Within revPBE, GeSb2Se2Te2 (I-4m2) is found to have a formation energy of -0.06 eV/atom.

ordered Mg0.25Zn0.75O (R3m) was studied in DFT (LDA), where its formation energy equals -1.91 eV/atom.

Within DFT-PBEsol, IrOsGe (P4/nmm) is found to have a formation energy of 0.27 eV/atom.

Within DFT (LDA), MoW2Si6 (I4/mmm) (remark: doubtful: it includes the strain energy of another functional's geometry) is found to have a formation energy of -0.48 eV/atom.

Sn7Se6Te (C2/m) was studied in DFT (LDA), where its formation energy equals -0.36 eV/atom.

Within DFT-r2SCAN, Na2SnMoO6 (R-3) (remark: doubtful: it includes the strain energy of another functional's geometry) is found to have a formation energy of -2.02 eV/atom.

LiLaOS (P4/nmm) was studied in DFT-PBE, where its formation energy equals -2.48 eV/atom.

GaIn2Sb3 (Imm2) was studied in DFT-PBEsol, where its formation energy equals -0.08 eV/atom.